Computed values

We ran r2SCAN+rVV10 on the SiSe<sub>2</sub> (010)/BiS<sub>2</sub> (10-1) interface and found that its ideal work of separation (W<sub>sep</sub>) is 0.196 J/m^2, its closest atomic contact across the interface is 3.41 Å and its interfacial dipole is 0.0121 eV. We ran r2SCAN+rVV10 on the Ag (110)/CaCrO<sub>4</sub> (101) interface, coincidence cell 4 (remark: this method failed a lab check: work of separation) and found that its ideal work of separation (W<sub>sep</sub>) is 0.657 J/m^2. When the Mg<sub>2</sub>Sn (111)/Rb<sub>2</sub>PbCl<sub>6</sub> (111) interface is calculated with r2SCAN+rVV10, the ideal work of separation (W<sub>sep</sub>) is 1.80 J/m^2, the closest atomic contact across the interface is 2.31 Å and the interfacial dipole is -2.19 eV. We ran r2SCAN+rVV10 on P63/m Nb3S4(10-10) on P63/mmc Ru(0001) and found that its ideal work of separation (W<sub>sep</sub>) is 2.23 J/m^2, its closest atomic contact across the interface is 2.44 Å and its work function of Nb<sub>3</sub>S<sub>4</sub> minus that of Ru is -1.58 eV.